Simulation summary

When a neutral nitrogen vacancy defect (VN) (site 1 of 2) in hexagonal Nb2CN (#187) (vs. pure elements, 48 atoms/cell) is calculated with r2SCAN+SOC (remark: doubtful: it includes the strain energy of another functional's geometry), the energy of formation is 3.9 eV. When the neutral strontium self-interstitial (Sr_i) in tetragonal Sr2Ti2O5 (#123) (vs. pure elements, 36 atoms/cell) is calculated with HSE06 (remark: doubtful: it includes the strain energy of another functional's geometry), the energy of formation is 8.4 eV. We ran MACE-MPA-0 (machine-learned potential) on neutral antisite titanium on the nickel sublattice (TiNi) in tetragonal TiNiAl2 (#123) (vs. pure elements, 32 atoms/cell) and found that its energy of formation is 1.8 eV. We ran OFR2 on a neutral hafnium vacancy defect (VHf) (20-fold site) in monoclinic Hf3Pd2Al7 (#12) (vs. pure elements, 36 atoms/cell) (remark: doubtful: it includes the strain energy of another functional's geometry) and found that its energy of formation is 3.3 eV. We ran MS0 on a neutral antimony vacancy defect (VSb) in hexagonal Ba5Sb3 (#193) (32-site supercell, μ_Sb at the Sb-rich limit) (remark: doubtful: it includes the strain energy of another functional's geometry) and found that its energy of formation is 3.3 eV. When a neutral silver vacancy defect (VAg) (site 1 of 2) in trigonal Ba2Ag (#157) (27-site supercell, μ_Ba at the Ba-rich limit) is calculated with r²SCAN (remark: doubtful: it includes the strain energy of another functional's geometry), the energy of formation is 0.5 eV. When a neutral vanadium vacancy defect (Va_V) (6-fold site) in hexagonal V3C2Si (#194) (vs. pure elements, 48 atoms/cell) is calculated with MS-B86bl (remark: doubtful: it includes the strain energy of another functional's geometry), the energy of formation is 4.5 eV. When neutral antisite molybdenum on the niobium sublattice (MoNb) (next to 6 Mo, 6 Nb and 2 Pt) in monoclinic Nb6Mo5Pt (#12) (vs. pure elements, 24 atoms/cell) is calculated with HSE06 (remark: doubtful: it includes the strain energy of another functional's geometry), the energy of formation is 0.7 eV. We ran PBEsol+D3(BJ) on a neutral Ga-on-Al antisite (site 4 of 4) in Ga4Al4N7P (Cm) (32-atom cell, from the pure elements) (remark: doubtful: it includes the strain energy of another functional's geometry) and found that its energy of formation is 1.7 eV. When a neutral Bi vacancy (4-fold site) in Bi2OS2 (Cmc21) (30-atom cell, from the pure elements) is calculated with optB88-vdW (remark: doubtful: it includes the strain energy of another functional's geometry), the energy of formation is 3.8 eV. When a neutral tantalum vacancy defect (VTa) (site 1 of 2) in orthorhombic HfTa3C4 (#65) (vs. pure elements, 32 atoms/cell) is calculated with TM (remark: doubtful: it includes the strain energy of another functional's geometry), the energy of formation is 5.2 eV. When a neutral Y vacancy in YAu2Si2 (I4/mmm) (25-atom cell, from the pure elements) is calculated with HSE06 (remark: doubtful: it includes the strain energy of another functional's geometry), the energy of formation is 4.0 eV. When a neutral tin vacancy defect (VSn) (site 2 of 4) in triclinic Sn2Ge5 (#1) (28-site supercell, μ_Sn at the Sn-rich limit) is calculated with r2SCAN+SOC (remark: doubtful: it includes the strain energy of another functional's geometry), the energy of formation is 2.6 eV. When a neutral N interstitial in TiAl7 (P2/m) (32-atom cell, Ti-rich) is calculated with PBEsol, the energy of formation is -1.0 eV. We ran vdW-DF3-opt1 on neutral antisite zinc on the lanthanum sublattice (ZnLa) in rhombohedral LaAg2Zn (#166) (vs. pure elements, 32 atoms/cell) (remark: doubtful: it includes the strain energy of another functional's geometry) and found that its energy of formation is 2.1 eV. We ran r²SCAN on a neutral chromium vacancy defect (VCr) in cubic CrAsSe (#198) (vs. pure elements, 24 atoms/cell) and found that its energy of formation is 3.4 eV. When a neutral arsenic vacancy defect (VAs) in trigonal Ga6N2P3As (#156) (vs. pure elements, 48 atoms/cell) is calculated with LDA (remark: doubtful: it includes the strain energy of another functional's geometry), the energy of formation is 2.3 eV. We ran PET-OMat-S (machine-learned potential) on a neutral selenium vacancy defect (VSe) in orthorhombic Cu2ZnSnSe2Te2 (#42) (vs. pure elements, 32 atoms/cell) and found that its energy of formation is 1.6 eV. When a neutral chromium vacancy defect (VCr) in cubic WCr2 (#227) (24-site supercell, μ_Cr at the Cr-rich limit) is calculated with optPBE-vdW, the energy of formation is 1.7 eV. We ran HSE06 on a neutral Hf vacancy in HfMoN (P3m1) (27-atom cell, from the pure elements) (remark: doubtful: it includes the strain energy of another functional's geometry) and found that its energy of formation is 3.8 eV. When a neutral Ge vacancy (site 1 of 5) in SnGe7Se7Te (Pmm2) (32-atom cell, from the pure elements) is calculated with r²SCAN (remark: doubtful: the cells may differ in a second way, such as a distortion that only some of them made, so their differences needn't come from the stated change), the energy of formation is 0.0 eV. We ran N12 on the neutral germanium self-interstitial (Ge_i) in tetragonal HfNiGe2 (#129) (vs. pure elements, 32 atoms/cell) (remark: doubtful: it includes the strain energy of another functional's geometry) and found that its energy of formation is 2.1 eV. When a neutral selenium vacancy defect (VSe) (site 2 of 4) in triclinic Hf4SSe4Te3 (#1) (vs. pure elements, 24 atoms/cell) is calculated with optB88-vdW (remark: doubtful: it includes the strain energy of another functional's geometry), the energy of formation is 3.9 eV. When a neutral gallium vacancy defect (VGa) (site 3 of 4) in tetragonal YZr2Ga9 (#123) (vs. pure elements, 24 atoms/cell) is calculated with PET-MAD-S 1.6 (machine-learned potential), the energy of formation is 0.7 eV. We ran WC on a neutral selenium vacancy defect (VSe) in cubic Ga3Se4 (#215) (28-site supercell, μ_Se at the Se-rich limit) (remark: doubtful: it includes the strain energy of another functional's geometry) and found that its energy of formation is -0.8 eV. We ran PBEsol on a neutral germanium vacancy defect (VGe) (site 3 of 3) in orthorhombic SrGe2 (#62) (24-site supercell, μ_Ge at the Ge-rich limit) and found that its energy of formation is 1.3 eV. We ran PET-MAD-S 1.6 (machine-learned potential) on a neutral Se-on-Ge antisite in Y6Ge2As3Se (P-1) (36-atom cell, from the pure elements) and found that its energy of formation is -3.4 eV. When a neutral Ti vacancy (site 1 of 4) in Ti5Nb3C4 (Cm) (24-atom cell, from the pure elements) is calculated with SOGGA (remark: doubtful: it includes the strain energy of another functional's geometry), the energy of formation is 4.9 eV. We ran r2SCAN+D3(BJ) on neutral antisite silicon on the ruthenium sublattice (SiRu) in monoclinic Zr3MoRu2Si3 (#8) (vs. pure elements, 27 atoms/cell) and found that its energy of formation is 1.7 eV. When neutral antisite tin on the germanium sublattice (SnGe) (site 8 of 9) in triclinic Sn7Ge9 (#1) (32-site supercell, μ_Sn at the Sn-rich limit) is calculated with optPBE-vdW (remark: doubtful: it includes the strain energy of another functional's geometry), the energy of formation is 0.2 eV. We ran PET-OMat-S (machine-learned potential) on neutral antisite scandium on the aluminum sublattice (ScAl) (6-fold site) in orthorhombic Sc3CoAl5 (#38) (vs. pure elements, 36 atoms/cell) and found that its energy of formation is 1.0 eV. When a neutral cobalt vacancy defect (VCo) (next to 4 Al, 4 Co, 3 Ni and 1 Pt) in monoclinic Co4PtNiAl2 (#12) (vs. pure elements, 32 atoms/cell) is calculated with LDA (remark: doubtful: it includes the strain energy of another functional's geometry), the energy of formation is 1.5 eV.